Computed values

Compound  System  Functional  Titanium–phenolic O bond length [Å]  Bond distance from Ti to the endocyclic N atom of the ligand [Å]  Ti–oxo bond length [Å]  Length of the shortest Ti–OH bond [Å]  Longest Ti–OH bond length [Å]
[TiO(C9H6NO)(OH)3]²⁻(aq)  distorted octahedral, singlet, ligand bound by 1 phenolic O and 1 ring N; ligand, in any protonation state: 8-hydroxyquinolinate  B3LYP-D4/C-PCM with no outer waters  2.276  2.312  1.701  1.976  1.986